Computed values

Ba₄GaBi [C2/c, #15] was studied in HSE06, where its calculated Eg equals 0.0 eV.
Within r2SCAN+rVV10, Fr5CuO2Se [P4/mmm] is found to have a shortest Cu–O bond length of 1.78 Å, a shortest Fr–O bond length of 2.97 Å and a shortest Fr–Se bond length of 3.91 Å.
K₄CeY₃Se₈ [R3̄m, #166] was studied in r2SCAN+rVV10 shifted to the HSE06 gap, where its refractive index n (λ → ∞) equals 2.09, its electronic dielectric constant equals 4.37, its index of refraction at 589 nm equals 2.16, its Δn(λ → ∞) equals 0.093, its refractive-index anisotropy at 589 nm equals 0.110 and its Abbe number equals 22.
ZnFeO(PO₄) [Cc, #9] was studied in r2SCAN+U, where its c-axis hole effective mass equals 0.86 m₀, its hole eff. mass (b direction) equals 5.3 m₀ and its mh* (⊥ bc plane) equals 8.2 m₀.
Within r2SCAN, Pd₅HgSe [P4/mmm, #123] is found to have a real part of the dielectric function at 633 nm of -6.5 and an imaginary dielectric function ε2(633 nm) of 22.
C₁₂H₁₆MgO₈ [P2₁/c, #14] was studied in r2SCAN + SOC, where its valence-band spin splitting equals 0.00 meV, its coefficient α of the SOC-induced valence-band spin splitting equals 0.00 eV Å, its spin splitting ΔCB equals 0.00 meV and its coefficient α of the linear-in-k spin splitting in the conduction band equals 0.00 eV Å.
Rb₂NaCuCl₆ [Fm3̄m, #225] was studied in r2SCAN+rVV10, where its energy above the convex hull equals 24 meV/atom, its E_coh equals 3.10 eV/atom and its density equals 3.10 g/cm³.
Within r2SCAN, Ti3CuGa2 [P4/mmm] is found to have a Ti 3d orbital occupancy per atom of 3.0, an occupied Ti 3d band centre relative to EF of -1.58 eV, a Cu 3d orbital occupancy per atom of 9.6, an occupied Cu 3d band centre relative to EF of -3.38 eV, a Ga 4s orbital occupancy per atom of 1.1 and an occupied Ga 4s band centre relative to EF of -6.98 eV.
Within r2SCAN+rVV10, BiSbS₃ [C2/m, #12] is found to have a band gap pressure coefficient of -211 meV/GPa, a calculated band gap volume deformation potential of 6.13 eV, a calculated change in the smallest direct energy gap per unit volumetric strain of 1.27 eV and a bulk modulus B of 29.1 GPa.
Within r2SCAN, CaCu₃Ni₄O₁₂ [Im3̄, #204] is found to have an average nickel spin moment with its induced spin polarisation included of 0.75 Bohr magnetons.
Within r2SCAN, NbRhIn [P6₃/mmc, #194] is found to have a Nb 4d orbital occupancy per atom of 4.2, an occupied Nb 4d band centre relative to EF of -2.45 eV, a Rh 4d orbital occupancy per atom of 8.4, an occupied Rh 4d band centre relative to EF of -2.77 eV, an In 5s orbital occupancy per atom of 1.0 and an occupied In 5s band centre relative to EF of -6.97 eV.
Within HSE06, FeP₄O₁₂ [Pnma, #62] is found to have a calculated Eg of 2.7 eV.